Computed values

Q: What does PBE0-D3(BJ) on r²SCAN+rVV10 geometries give for the reaction Si-O + HBr → Si-Br + H-O of one molecule with one Si-O bond in BPSG (Si₂₈B₆P₄O₇₅ model, Si:B:P = 14:3:2) (lowest found in a search over such bonds) (remark: the same calculation in r2SCAN+rVV10 missed its lab check on reaction energies; the glass is a bond-switching model)?
A: The reaction energy (from the free gas and the empty glass, negative if favourable) is -0.22 eV.

Q: What does rev-vdW-DF2 give for the band of the N-H stretch of weakly hydrogen-bonded NH2 bonded to Hf and Si (the lower in wavenumber of 2 such; one mode per cell) at the reacting site after the step N-H* + Hf(NEtMe)4 → N-Hf(NEtMe)3* + HNEtMe on α-cristobalite SiO₂(101) surface with 4.9 NH₂/nm² (1.6 nm² cell) (remark: not checked against measurements; one of several forms of this termination; the product may have lower forms)?
A: The infrared intensity (per cell, field normal to the surface) is 0.9 km/mol.

Q: What does HSE06 on r²SCAN geometries give for an O atom (bonded to 2 In and 2 Zn; to 2 In and 1 Zn without the defect; 3.48 Å from the defect) at interstitial H (charge -1; as a hydroxyl; nearest metals Zn at 2.5 Å, In at 2.5 Å, Zn at 2.5 Å, In at 2.9 Å and Zn at 3.1 Å) in amorphous ternary oxide containing indium and zinc in a mole ratio of 2 to 1 (remark: such values missed their lab check; a learned potential made the glass; it may ionize in a larger cell; metals trap two of the electrons, and in HSE06 such forms are almost never as stable as charge +1)?
A: The quadrupole coupling C_Q of ¹⁷O is -4.59 MHz.

Q: What does CCSD(T)//ωB97X-D3(BJ) give for the ionizing collision of an electron with a free WF₅(NH₂) molecule producing WF₄(NH₂) + F⁺ + 2e (remark: not checked against measurements)?
A: The thermochemical threshold energy at 0 K is 21.70 eV.

Q: What does HSE06 on r²SCAN geometries give for an H atom (neighbours Zn at 1.62 Å (which has 3 O), In at 2.04 Å (5 O), In at 2.29 Å (3 O); nearest O at 2.62 and 2.84 Å) at an O vacancy holding one H (charge -1; as H on metal; the missing O was bonded to 3 In and 1 Zn; nearest metals In at 1.8 Å, In at 2.2 Å, Zn at 2.2 Å, In at 2.3 Å and Zn at 3.7 Å) in amorphous 2:1:2 indium-gallium-zinc oxide (remark: such values missed their lab check, which had only other elements; a learned potential made the glass; it may ionize in a larger cell; metals trap two of the electrons, and in HSE06 such forms are almost never as stable as charge +1)?
A: The quadrupole coupling C_Q of ²H is 0.049 MHz and the field-gradient asymmetry η is 0.74.

Q: What does TASK on r²SCAN+rVV10 geometries give for HfS₂ (P-3m1) with 11.1% of the Hf sites occupied by Re (1.7×10²¹ cm⁻³) (bulk layered crystal, periodic array of neutral dopants, at the undoped r2SCAN+rVV10 lattice, no spin-orbit coupling) (remark: not checked against measurements)?
A: The mean energy of the majority-spin Re d level in the valence band (above the valence band edge) is -0.13 eV, the bottom of the majority-spin Re d level in the valence band (above the valence band edge) is -0.45 eV, the top of the majority-spin Re d level in the valence band (above the valence band edge) is 0.10 eV, the filling of the majority-spin Re d level in the valence band is 100 % and the share on Re of the majority-spin Re d level in the valence band is 43 %.

Q: What does r²SCAN ΔSCF give for a defect pair of yttrium at the zirconium position and nitrogen at the oxygen position in ordered Hf₀.₅Zr₀.₅O₂ (space group Pc) (polar orthorhombic phase, Hf and Zr in alternate (001) planes, charge 0, on the O site with 2 Hf at 2.04 to 2.13 Å and 1 Zr at 2.17 Å, atom: Hf with 6 O at 2.05 to 2.21 Å and 1 N at 2.14 Å, 2.1 Å from the defect) (remark: such values missed their lab check, which had only other elements; the frozen core may make Hf's shifts 10 to 20% too large)?
A: The core-level Hf 4f binding-energy shift (relative to the perfect crystal) is -0.34 eV, the initial-state part of the Hf 4f shift (relative to the perfect crystal) is -0.30 eV and the final-state (screening) part of the Hf 4f shift (relative to the perfect crystal) is -0.04 eV.

Q: What does r²SCAN with half a core hole give for an O atom (of a hydroxyl; neighbours Zn at 2.07 Å (which has 4 O), Zn at 2.07 Å (4 O), Zn at 2.07 Å (4 O); H at 0.987 Å; 0.99 Å from the defect) at interstitial H (charge +1; as a hydroxyl; nearest metals Zn at 2.3 Å, Zn at 2.3 Å, Zn at 2.6 Å, Zn at 2.9 Å and In at 3.0 Å) in amorphous ternary oxide containing indium and zinc in a mole ratio of 1 to 1 (1 eV broadening, energy scale calibrated to ZnO's measured peak) (remark: not checked against measurements; a learned potential made the glass)?
A: The peak cross-section of the O K-edge absorption (1st of 2 peaks) is 1.54 Mb and the peak cross-section of the O K-edge absorption (2nd of 2 peaks) is 0.61 Mb.

Q: What does r²SCAN on HSE06 geometries give for a defect pair of iron at the gallium position and chlorine at the oxygen position in β-Ga₂O₃ (space group C2/m) (charge +1, spin 5/2, on the O site with 3 Ga at a mean 1.91 Å and the Ga site with 6 O at a mean 2.00 Å, about C1 symmetry, nucleus: Ga with 4 O at 1.83 to 1.86 Å, 3.38 Å from the atom with the most spin) (remark: the isotropic part lacks core polarization; in a test radical the isotropic part was over 25% off the all-electron value)?
A: The isotropic ⁶⁹Ga hyperfine coupling a is 8.24 MHz and the axial ⁶⁹Ga hyperfine coupling b (A∥ = a + 2b) is 0.88 MHz.

Task: estimate the HSE06 on r²SCAN geometries result for an O atom (bonded to 4 In at 2.14 to 2.48 Å) in amorphous 2:1:3 indium-gallium-zinc oxide (defect-free, quenched sample 5) (remark: such values missed their lab check; a learned potential made the glass).
Answer: quadrupole coupling C_Q of ¹⁷O -3.66 MHz

Q: What does r²SCAN give for the nearest metal to an H on metal at interstitial H (charge -1) in amorphous ternary oxide containing indium and gallium in a mole ratio of 1 to 1 (remark: such values missed their lab check; a learned potential made the glass; some sites include a lasting rearrangement of the glass; most sites probably have a lower form)?
A: The size of the quadrupole coupling C_Q of ⁷¹Ga (mean over 20 sites where that is Ga) is 19.2 MHz, the size of the quadrupole coupling C_Q of ⁷¹Ga (lowest of 20 sites where that is Ga) is 9.4 MHz, the size of the quadrupole coupling C_Q of ⁷¹Ga (highest of 20 sites where that is Ga) is 30.1 MHz, the scatter (1σ) of the size of the quadrupole coupling C_Q of ⁷¹Ga (over 20 sites where that is Ga) is 6.6 MHz, the size of the quadrupole coupling C_Q of ⁷¹Ga (mean over the 7 sites where it's bonded to 3 O and 1 H) is 22.4 MHz and the size of the quadrupole coupling C_Q of ⁷¹Ga (mean over the 12 sites where it's bonded to 4 O and 1 H) is 17.4 MHz.

Task: estimate the DD-r²SCAN result for a defect pair of an antimony substitutional and an aluminum substitutional in Ge (in its lowest form at each charge).
Answer: lowest principal value of the elastic dipole (positive if it expands the crystal) (charge 0) 5.9 eV, middle principal value of the elastic dipole (positive if it expands the crystal) (charge 0) 6.5 eV and highest principal value of the elastic dipole (positive if it expands the crystal) (charge 0) 6.5 eV

Q: What does transition-state theory on PBEsol give for a nickel adatom on ruthenium (101̄0) (remark: the same calculation in r2SCAN+rVV10 missed its lab check on barriers)?
A: The rate per path of hopping in the second easiest direction (25 °C) is 8.5e-07 s⁻¹, the rate per path of hopping in the second easiest direction (100 °C) is 0.0043 s⁻¹, the rate per path of hopping in the second easiest direction (250 °C) is 73 s⁻¹ and the rate per path of hopping in the second easiest direction (400 °C) is 16000 s⁻¹.

Q: What does ωB97X-D3(BJ) give for the product adduct In(N(CH₃)₂)F₂···Al(N(CH₃)₂)2F of the gas-phase ligand exchange between InF₃ and Al(N(CH₃)₂)3 (singlet)?
A: The entropy at 298 K and 1 bar relative to the separated reactants is -186.4 J/(mol K), the In-N distance (additional bond between the two reactants) is 2.16 Å, the In-N Mayer bond order (additional bond between the two reactants) is 0.54 and the total Hirshfeld charge on the first reactant's atoms is -0.33 e.

Q: What does LAK on r²SCAN geometries give for an O atom (neighbours Ga at 1.94 Å (which has 5 O), Zn at 1.97 Å (4 O), In at 2.20 Å (5 O), In at 2.33 Å (4 O); 2.62 Å from the defect) at an O vacancy with one H 2.5 Å away (charge 0; as H on metal; the missing O was bonded to 2 In and 2 Zn; the metals nearest to the vacant site are In at 2.3 Å, Zn at 2.4 Å, Zn at 2.4 Å, In at 2.8 Å and Zn at 2.9 Å) in amorphous InGaZnO₄ (a-InGaZnO₄) (remark: not checked against measurements; a learned potential made the glass; it may ionize in a larger cell; this form is never the stable one in HSE06)?
A: The isotropic ¹⁷O hyperfine coupling is -97.0 MHz, the principal ¹⁷O hyperfine value (smallest in size) is -89.0 MHz, the principal ¹⁷O hyperfine value (middle in size) is -90.0 MHz and the principal ¹⁷O hyperfine value (largest in size) is -112 MHz.

Task: estimate the HSE result for a defect pair of gallium at the aluminum position and fluorine at the oxygen position in theta-Al₂O₃ (charge 0, spin 1/2, on the Al site with 4 O at a mean 1.77 Å and the O site with 3 Al at a mean 1.83 Å, about Cs symmetry, nucleus: O with 3 Al at 1.77 to 1.88 Å, 3.46 Å from the atom with the most spin, mean of 2 alike) (remark: this charge is never the stable one).
Answer: net p spin on the atom (in its PAW sphere) 0.003 electrons

Task: estimate the r²SCAN ΔSCF on r²SCAN+rVV10 geometries result for an F atom (bonded to C; one of 3 alike) of intact adsorbed CF4 on bare (0001)-oriented β-Si₃N₄ surface (coverage 0.67 per nm²) (remark: its lab check passed, but had no case like this; the surface is metastable, as it has a lower form; at best metastable, as a reacted form is lower; less sure, as electrons probably drifted into a level that the hole pulls down).
Answer: core-level F 1s binding energy (from the vacuum level of the adsorbate-free surface, calibrated to one measured line) 695.81 eV

Q: What does rev-vdW-DF2//r²SCAN+rVV10 give for the ligand transfer F* + SiCl4 → Cl* + SiFCl3, which hands Cl to the added Ga atom (originally bonded to 6 F) on GaF₃(011̄2) + 1 GaF₃ unit (2.01 nm² cell) (remark: not checked against measurements; the product has a lower form)?
A: The reaction energy (from the separated reactants to the separated products) is -0.56 eV.

Task: estimate the BEEF-vdW + harmonic transition-state theory on rescaled rev-vdW-DF2 geometries and vibrations result for near-surface N out-diffusion in tetragonal WSi₂(112) (Si-terminated) (the most weakly bound atom of an adsorbed layer of 9.7 N atoms/nm² (8 per cell), with the others left on the surface, from its most stable site 2.15 to 4.3 Å deep to that up to 2.15 Å deep) (remark: not checked against measurements; the layer reconstructs the surface, and other reconstructions may be lower).
Answer: log10 of the rate constant in s⁻¹ (200 °C) 4.3, log10 of the rate constant in s⁻¹ (300 °C) 5.8 and log10 of the rate constant in s⁻¹ (400 °C) 6.9

Q: What does optB86b-vdW on r²SCAN geometries give for diffusion of the Nb_Ti-V_Ti complex in Ti₂CN (space group I4₁/amd) (an ordered alloy) (remark: the same calculation in r2SCAN missed its lab check; diffusion in real samples may be far faster)?
A: The activation energy of diffusion with equilibrium vacancies (against bulk Ti) is 10.28 eV.

Task: estimate the HSE result for hydrogen interstitial (H_i) in amorphous In-Sn oxide with In:Sn = 5:1 (mean over sites) (remark: a learned potential made the glass; probably too shallow; leaves out levels buried in the valence band, so may be too shallow).
Answer: filled Kohn-Sham level of H relative to the conduction band minimum (charge -1) -1.46 eV

Task: estimate the r²SCAN result for La_i in amorphous MgSiO₃ (charge +1, mean over cells' lowest sites) (remark: this method missed its lab check; a learned potential made the glass).
Answer: distance from La to its nearest atom 2.28 Å

Q: What does PBEsol on r²SCAN+rVV10 geometries give for perovskite SrTiO₃:Na,Nb (1 Na_Sr + 1 Nb_Ti per 8 f.u.) (one quasi-random cell, stress-free, space group Cm, pseudocubic axes a ≤ b ≤ c) (remark: not checked against measurements)?
A: The mean Born effective charge of Sr along a is 2.53 e, the mean Born effective charge of Sr along b is 2.53 e, the mean Born effective charge of Sr along c is 2.53 e, the mean Born effective charge of Na along a is 1.14 e, the mean Born effective charge of Na along b is 1.17 e and the mean Born effective charge of Na along c is 1.17 e.

Task: estimate the PBEsol ΔSCF on HSE06 geometries result for a Si atom (bonded to 3 O at 1.67 to 1.74 Å and 1 Hf at 2.82 Å; 1.3 Å from the defect's centre; 0.7 Å into the amorphous SiO2 from the interface) at an O vacancy (charge 0; 0.6 Å into the amorphous SiO2 from the interface) in a stack of interface model of monoclinic HfO₂(001) on a-SiO₂ (remark: atoms' shifts narrowly missed their lab check; one small model of the interface; the frozen core made Si's shifts 12% too large in test molecules).
Answer: core-level Si 2p binding-energy shift (relative to the same atom without the defect) -1.06 eV, initial-state part of the Si 2p shift (relative to the same atom without the defect) -0.56 eV and final-state (screening) part of the Si 2p shift (relative to the same atom without the defect) -0.50 eV